First-principles data

TASK predicts that V_O + S near the interface of a-La2O3 on a-SiO2 (z = 0.5 Å into amorphous La2O3, with z = 0 at interface 1) (remark: one site in one model; a metastable level in HSE06; the glass itself may hold the carrier; the same calculation in HSE06 missed its lab check) has an ε(+1/0) − E_VBM, a-La2O3 of 0.08 eV.